Computed values

Q: What does r²SCAN give for the Cu₃EuPb₂Sr₂O₈(100) surface (P4/mmm, #123) (outermost layer Pb₂Cu₂O₄, subsurface Sr₂EuCuO₄)?
A: The workfunction is 4.35 eV.

Task: estimate the r2SCAN with HSE06 band edges result for Pr on Sr's site in SrAl2O4 (P21) (site 2a at 0.2 0 0.03, in the growth that favours it most) (remark: further charges may be stable).
Answer: energy of defect formation with the Fermi level at the gap centre -1.02 eV